Simulation summary

compound, space group, case, theory, remark, result
hexagonal lanthana, P3̄m1, "lanthanum vacancy (V_{La}), charge -2, spin 1/2, about Cs symmetry, nucleus: La with 7 O at 2.29 to 2.93 Å, 4.86 Å from the atom with the most spin", r²SCAN on HSE06 geometries, this charge is never the stable one; the state is in doubt, spin-up minus spin-down electron count in the atom's Voronoi cell 0.012 electrons
Si–Si cleavage step involving two HF molecules in aqueous silicon etching (cluster model SiH₂(SiH₃)-SiH₃), -, "3 further explicit waters, etchant at 1 mol/L, its parts already together, direct path with no adduct", ωB97M-V/SMD//B3LYP-D4, this method missed its lab check, gas-phase electronic term ΔE‡_gas of the Gibbs energy of activation at 25 °C 105.8 kJ/mol; implicit solvation contribution to the free energy barrier at 25 °C -32.5 kJ/mol; contribution of the zero-point energy change to the free energy of activation at 25 °C -2.0 kJ/mol; thermal enthalpy correction to ΔG‡ (excluding ZPE) at 25 °C 1.5 kJ/mol; entropy correction (-TΔS) to the Gibbs activation energy at 25 °C 48.9 kJ/mol
bare RuO2(110), -, "inhibitor layer of aniline (bound by aniline → C6H6N* + H*), 1.18 nm² cell, 0.9 molecules per nm²", r²SCAN+rVV10, another form of the layer is likelier, work function (WF) 4.92 eV
elementary step *CoCl → *Co + *Cl on the Si-terminated (111) surface of CoSi₂, -, -, harmonic transition-state theory on rev-vdW-DF2, this method missed its lab check on barriers, "log10 k_fwd (s⁻¹) at 200 °C 8.1; log10 k_fwd (s⁻¹) at 300 °C 8.9; log10 k_fwd (s⁻¹) at 400 °C 9.5; log10 of the reverse rate constant in s⁻¹ at 300 °C, per site at unit coverages 9.0"